Simulation summary

## Zn3B4O9 (space group Cmm2)
HSE results
calculated energy gap: 5.64 eV

## YFeGe2O7 (space group C2/m)
r2SCAN+U results
formation energy: -2.36 eV/atom

## Cu6Ge (space group R-3m), (10-10) surface
r²SCAN results
work function Φ: 4.68 eV

## Mg2Al2Te2SeS2 (space group P-3m1)
r2SCAN+rVV10 results
volume per atom: 24.7 Å^3/atom

## AlOsNCl6 (space group Pc)
r2SCAN+rVV10 results
total magnetic moment per atom: 0.00 μB per atom

## Ta35WN18 (space group Cm)
GGA-PBEsol results
shear modulus μ: 157 GPa
Young's modulus of elasticity: 402 GPa

## Dy12Si12O41 (space group C2/m)
r²SCAN results
formation energy: -3.48 eV/atom

## HoErTaB6 (space group P6mm)
r2SCAN+rVV10 results
theoretical density: 10.06 g/cm^3
signed distance to the hull of all other phases (positive above): 6 meV atom⁻¹
D(E_F): 0.18 per eV per atom

## KMo6N9 (space group P-62m), interstitial hydrogen (H_i)
r²SCAN results
Δμ_tot of the cell upon incorporation of a single H atom: 0.00 μB

## CsBaTa3Ru8In2Sn5 (space group P-4m2)
r2SCAN+rVV10 results
remark: the magnetic order is undecided
maximum local moment m_max: 0.04 μB
magnetisation μ_0M: 0.01 T
Fermi-level spin polarization magnitude: 0.00 %

## TiTa2W5In (space group P4/nmm)
r²SCAN results
total magnetic moment per atom: 0.00 μB per atom

## Ga12O17S (space group Cm)
r²SCAN results
volume per atom: 10.9 Å^3/atom